DFT results

| crystal | space group | case | functional | remark | result |
|---|---|---|---|---|---|
| Cu2 Ge1 S3 | Imm2 | isolated Sc solute atom | DFT (r2SCAN) | it replaces Ge; with a chemical potential of 0.0 eV for the replaced atom | ΔH<sub>sol</sub> (elemental solute reference) -3.67 eV |
| Co<sub>2</sub>Mn<sub>0.5</sub>Hf<sub>0.5</sub>Sn | Fm-3m | random solid solution | DFT (r2SCAN) | - | enthalpy of formation -0.24 eV per atom |
| Au1 La1 (100) | Pnma | Au termination above La | DFT (r2SCAN) | - | surface formation energy 0.97 J/m2 |
| Mn1 S2 Zn1 (10-10) | P3m1 | ZnS termination above MnS, from the bulk band edges | DFT (r2SCAN) | - | ionization energy 6.04 eV |